Calculated properties

At the DFT-r2SCAN level, Ta replacing Nb at the peak of the γ-surface path for a 1/2[1-11] displacement on (110) in Nb [Im-3m, #229] shows a tantalum Bader net charge at the nearest site to the fault plane of -0.21 e, a dNN(Ta), site closest to fault plane of 2.859 Å, a Bader charge of Ta far from the fault of -0.20 e, a nearest-neighbor distance of Ta far from the fault of 2.871 Å and a defect relaxation volume away from the fault, in the bulk-like region of 0.0 Å³.